bare α-Al2O3(0001), ordered monolayer of the thiol C12H23F3S (R-SH → RS* + H*, R = 12,12,12-trifluorododecyl, H* on a surface anion) / optB88-vdW on rev-vdW-DF2 geometries (remark: this kind of calculation missed its lab check; at one density or more, includes a rearrangement of the surface; at one density or more, a surface atom has sunk, which raises the work function, and another form may be as low) / grafting density giving the lowest per-molecule energy (of 2.56, 3.41 and 3.83): 3.41 molecules/nm²
bare Cu(111) substrate, ordered monolayer of the alcohol C4H10O (R-OH → RO* + ½ H2, R = butyl) / BEEF-vdW on rev-vdW-DF2 geometries (remark: this kind of calculation missed its lab check) / grafting density giving the lowest per-molecule energy (of 3.64, 4.55 and 5.21): 3.64 molecules/nm²
bare (-111)-oriented monoclinic HfO2 surface, ordered monolayer of the phosphonic acid C11H23O3P (R-PO(OH)2 → RPO3H* + H*, R = undec-10-enyl, H* on a surface anion) / r2SCAN+rVV10 on rev-vdW-DF2 geometries (remark: this kind of calculation missed its lab check; at one density or more, a proton has passed between the heads, so the equation gives their average form; at one density or more, protons moved, so the layer isn't quite the equation's product) / grafting density that minimizes the energy per molecule (candidates 2.29 and 4.58): 2.29 molecules/nm²
bare Mo(110) substrate, ordered monolayer of the amine C8H19N (R-NH2 → RNH2*, R = octyl) / optB88-vdW on rev-vdW-DF2 geometries (remark: this kind of calculation missed its lab check) / grafting density giving the lowest per-molecule energy (of 3.58, 4.09 and 4.77): 3.58 molecules/nm²
bare Cu2O(111), ordered monolayer of the phosphonic acid C6H6F9O3P (R-PO(OH)2 → RPO3H* + H*, R = 1H,1H,2H,2H-perfluorohexyl, H* on a surface anion) / r2SCAN+rVV10 on rev-vdW-DF2 geometries (remark: this kind of calculation missed its lab check; a non-stoichiometric surface may be more stable; at one density or more, includes a rearrangement of the surface; at one density or more, a proton has passed between the heads, so the equation gives their average form; at one density or more, protons moved, so the layer isn't quite the equation's product) / grafting density giving the lowest per-molecule energy (of 1.61, 2.15 and 3.23): 2.15 molecules/nm²
bare W(110) substrate, ordered monolayer of the alkyne C20H38 (R-C≡CH → RCC* + ½ H2, R = octadecyl) / rev-vdW-DF2 (remark: this kind of calculation missed its lab check) / grafting density giving the lowest per-molecule energy (of 3.54, 4.04 and 4.72): 3.54 molecules/nm²